Calculated properties

| Crystal | Space group | System | Functional | Remark | Result | experiment |
|---|---|---|---|---|---|---|
| BeCd4S5 | I-4 | - | DFT-r2SCAN | - | volume 22.7 Å³/atom | - |
| LaGa3 | C2/m | Sn_Ga center (site 3 of 3), 1 out of 24 | DFT-r2SCAN | - | density of states within about 0.4 eV of the Fermi level 0.296 states/eV per atom | - |
| Sc2Hf2N3 | P-1 | - | DFT-r2SCAN | - | density of states within about 0.4 eV of the Fermi level 0.309 states/eV per atom | - |
| Co3Si7 | Im-3m | Ge_Si center (4-fold site), 7.14% Ge doping | B3LYP+SOC | doubtful: differences from other cells or methods may come from unequal k-meshes, smearings or other settings | calculated widest gap near the Fermi level 0.859 eV; calculated gap between filled and empty levels 0.859 eV | - |
| Pd2NiTe2 | Ibam | (010) surface, 5.6 Å film | DFT-HSE06 | - | calculated band gap 0.00 eV | - |
| Ti2Ag | I4/mmm | Pd_Ag center, 1 out of 9 | optPBE-vdW | - | density of states within about 0.4 eV of the Fermi level 0.850 states/eV per atom | - |
| Sc4Rh2CoPd | C2/m | - | DFT-r2SCAN | - | volume 16.6 Å³/atom | - |
| SrPtZn | P4/nmm | - | PET-MAD-S 1.6 (machine-learned potential) | - | energy of formation -0.77 eV/atom | - |
| TaWS3Se | - | neutral S vacancy (site 2 of 3) in a sheet, 36-atom cell | DFT-r2SCAN | - | density of states within about 0.4 eV of the Fermi level 0.309 states/eV per atom | - |
| Pt4SSe4Te3 | Cm | neutral Vac_Se center (site 4 of 4), 24-atom supercell, elemental reference states | rev-vdW-DF2 | doubtful: it includes the strain energy of another functional's geometry | defect formation energy 1.76 eV | - |
| Zr2Te | C2/m | - | DFT (LDA) | - | density of states within about 0.4 eV of the Fermi level 0.843 states/eV per atom | - |
| CaTaNO2 | I4/mcm | neutral Vac_N center, 40-atom supercell, elemental reference states | DFT-r2SCAN | - | defect formation energy 3.53 eV | - |
| NbWCo4 | P-3m1 | Zr_Nb center, 1 out of 6 | DFT-r2SCAN | - | lattice constant a 4.678 Å; lattice constant c 7.689 Å; mean distance from the doped site to its 16 nearest neighbours 2.825 Å; change in volume per atom 0.711 % | - |
| Pt2Se3S | P-3m1 | - | rMS-RPBEl | - | density of states within about 0.4 eV of the Fermi level 0.152 states/eV per atom | - |
| YMo6Se8 | R-3 | - | DFT-r2SCAN | - | lattice constant a 9.518 Å; lattice constant c 11.82 Å | a = 9.43, c = 11.78 Å (rhombohedral, hexagonal axes) |
| TaIr(001) slab | Pmma | 14.4 Å thin film | DFT-r2SCAN | - | density of states within about 0.4 eV of the Fermi level 0.775 states/eV per atom | - |